Simulation summary

trinickel aluminide (Ni3Al) (space group Pm-3m, cubic), bound I–vacancy pair, with the vacancy on the Al site,, I in 12-fold Ni coordination; r²SCAN (remark: run without spin, though r2SCAN would give the crystal moments); closest I-Ni contact 2.56 Å; off-centre distance of iodine from the closest ideal aluminum site (vacated) 0.00 Å